DFT results

Within r2SCAN+rVV10, the reaction Si3H8(g) → Si2H5* + SiH3* (dissociative adsorption) at the two atoms of one dimer (bare Ge and bare Ge) on otherwise Cl-covered Ge(001)-2×1 (2.56 nm² cell) (remark: this method missed its lab check on barriers; one fragment hasn't reached its own site) is found to have an Ea from the adsorbed state of 0.46 eV and an Ea,overall (largest energy increase from any state to a later one) of 0.46 eV.
The reaction SiH3CH3(g) → SiH3* + CH3* (dissociative adsorption) at the two atoms of the upper terrace's last dimer (bare Si and bare Si) on H-covered Si(001)-(2×1) with rebonded SB step edges, apart from the reacting sites (in-plane supercell area 4.73 nm²) was studied in r2SCAN+rVV10 (remark: this method missed its lab check on barriers; a bare dimer is flat rather than buckled in some state), where its Ea from the adsorbed state equals 1.22 eV, its ΔETS with reactants at infinite separation as reference equals 0.89 eV, its reverse barrier equals 3.17 eV and its Ea,overall (largest energy increase from any state to a later one) equals 1.22 eV.
Within HSE06-D3(BJ)//r2SCAN+rVV10 with a ωB97M-V cluster correction, the etch step (*CH2)Si(CH3)3 + H2O(g) → *CH3 + Si(CH3)3(OH)(g) (H2O breaking the last Si-C back bond) on low-cristobalite SiO2(101) carrying 4.9 single silanol (≡Si–OH) sites per nm² (A_cell = 1.63 nm²) (remark: r2SCAN+rVV10 missed its lab check on barriers) is found to have an Ea (from the adsorbed state) of 2.22 eV, a saddle-point energy relative to the separated-reactant asymptote of 1.60 eV and an activation energy of the reverse reaction starting from the adsorbed products of 2.96 eV.
Within r2SCAN+rVV10, the etch step (*NH)2(*O)Si(OH) + HF(g) + NH3(g) → (*NH)(*O)SiF(OH) + *NH2 + NH3(g) (HF breaking the Si-N back bond, with NH3 as the proton's relay) on a-Si2N2O with coverages of 1.7 nm⁻² for NH2, 3.4 nm⁻² for OH and 3.4 nm⁻² for NH (Si center, neighbors before reaction O (1.62 Å), O (1.66 Å), N (1.70 Å) and N (1.73 Å), scission of the 1.73 Å bond, 1.18 nm² cell) (remark: this method missed its lab check on barriers; a higher saddle may lie on the way; a proton is already shared or passed in the adsorbed state; its edge-sharing tetrahedra may be unusually reactive; one patch of a glass that a learned potential made; one site of one small amorphous model; the surface is metastable, as it has a lower form) is found to have an Ea (from the adsorbed state) of 1.18 eV.
The reaction N-Ta(NMe2)4* + N2H4 → N-Ta(NMe2)3(NHNH2)* + HNMe2 (co-reactant's ligand exchange; following N-H* + Ta(NMe2)5 → N-Ta(NMe2)4* + HNMe2; the grafted Ta is bonded to one NH of the surface) on NH2/NH-terminated β-Si3N4(0001) (6.0 and 6.0 nm⁻², respectively) (A_cell = 1.50 nm²) was studied in rev-vdW-DF2//r2SCAN+rVV10 (remark: r2SCAN+rVV10 missed its lab check on barriers; a higher saddle may lie on the way), where its activation energy Ea measured from the adsorbed state equals 1.25 eV, its saddle-point energy relative to the reactant asymptote equals 0.75 eV, its reverse barrier height measured from the adsorbed product state equals 0.41 eV and its overall barrier for reaction and desorption, taken as the largest uphill energy difference from any earlier to any later state equals 1.25 eV.
Within rev-vdW-DF2//r2SCAN+rVV10, the reaction SbH* → Sb* + H* (decomposition of an adsorbed fragment; the group's H moves to a surface Ge atom that is bonded to its site) bridging neighbouring atoms of two dimers in one row (Si and Si) on otherwise uncovered Si0.5Ge0.5(001)-2×1, commensurate with the silicon lattice at −2.0% strain (in-plane supercell area 2.36 nm²) (remark: r2SCAN+rVV10 missed its lab check on barriers; one random arrangement of the alloy; the reference surface relaxed to a lower form) is found to have an activation energy of 0.58 eV and a reverse barrier of 0.54 eV.
The ligand transfer F* + CCl4 → Cl* + CFCl3, which hands Cl to a top Hf atom (originally bonded to 5 F and 1 O) on amorphous HfO2 with 6.7×10¹⁴ F atoms/cm² (1.19 nm² slab cell) was studied in RPBE//r2SCAN+rVV10 (remark: r2SCAN+rVV10 missed its lab check on barriers; its electronic state is in doubt; one patch of a glass that a learned potential made; the barrier may be largely the molecule's release from another site; the saddle may be that of another motion; the surface is metastable, as it has a lower form), where its Ea from the adsorbed state equals 1.02 eV, its saddle-point energy relative to the separated reactants equals 1.39 eV, its activation energy of the reverse reaction, measured from the adsorbed products equals 0.89 eV and its effective barrier including desorption, defined as the largest rise from any state to a later state equals 1.39 eV.
The reaction O-H* + O-TaCl4* → (O)2TaCl3* + HCl (later ligand exchange; following O-H* + TaCl5 → O-TaCl4* + HCl; the grafted Ta is bonded to one O and two OH of the surface) on hydroxylated α-Al2O3(0001), with 15.3 bridging OH per nm² (1.37 nm² cell) was studied in HSE06-D3(BJ)//r2SCAN+rVV10 (remark: r2SCAN+rVV10 missed its lab check on barriers; a higher saddle may lie on the way), where its activation energy equals 0.66 eV, its reverse reaction barrier relative to the adsorbed product state equals 0.28 eV and its energetic span of the reaction path, desorption included (largest rise from any state to a later one) equals 0.79 eV.
The reaction O-InEt2* + H2O → O-InEt(OH)* + C2H6 (co-reactant's ligand exchange; following O-H* + InEt3 → O-InEt2* + C2H6; the grafted In is bonded to one O and two OH of the surface) on OH-terminated β-Ga2O3(010) with 5.8 terminal OH/nm² plus 5.8 bridging OH/nm² (in-plane supercell area 1.37 nm²) was studied in r2SCAN+rVV10 (remark: this method missed its lab check on barriers; a higher saddle may lie on the way; a lower path may exist; the saddle covers only a later part of the step), where its Ea from the adsorbed state equals 0.91 eV and its ΔETS with reactants at infinite separation as reference equals 0.09 eV.
The reaction N-H* + AlMe3 → N-AlMe2* + CH4 (first ligand exchange) on NH-terminated TiN(111) with NH at every N site of the next layer (in-plane supercell area 0.93 nm²) was studied in r2SCAN+rVV10 (remark: this method missed its lab check on barriers), where its Ea from the adsorbed state equals 0.67 eV, its ΔETS with reactants at infinite separation as reference equals -0.33 eV, its reverse reaction barrier relative to the adsorbed product state equals 1.80 eV and its energetic span of the reaction path, desorption included (largest rise from any state to a later one) equals 0.67 eV.